DFT results

compound; case; functional; remark; IR band intensity per simulation cell (electric field along the surface normal) [km/mol]
Si(100)-(2×1), with one H on each dimer atom; "band of the twist of CH2 bonded to C and Si (mixed with the rock of CH3 bonded to C; the higher in wavenumber of 2 such; one mode per cell) at the reacting site after the step Si-H* + Si(nPr)Cl3 → Si-Si(nPr)Cl2* + HCl, 1.2 nm² cell"; PBEsol; "not checked against measurements; the product may have lower forms"; 0.4
α-cristobalite SiO2(101) with 4.9 single silanols per nm²; band of the O-H stretch of hydrogen-bonded OH bonded to Si (one mode per cell) at the reacting site after the step Mo(CO)6 → Mo(CO)5* + CO, 1.6 nm² cell; rev-vdW-DF2; "not checked against measurements; the product may have lower forms"; 180